low-density a-InGaZnO4 (ρ = 5.24 g/cm³), O atom (bonded to 2 In and 2 Zn; 3.64 Å from the defect) at interstitial H (charge -1; as a hydroxyl; nearest metals Ga at 2.6 Å, In at 2.7 Å, In at 2.7 Å, In at 2.9 Å and Zn at 3.0 Å) by HSE06 on r²SCAN geometries (remark: such values missed their lab check; a learned potential made the glass; metals trap two of the electrons, and in HSE06 such forms are almost never as stable as charge +1; includes a lasting rearrangement of the glass) → nuclear quadrupole coupling constant C_Q of ¹⁷O 6.58 MHz